KNaIrCl6 in P-31c; HSE06; calculated bandgap energy 1.38 eV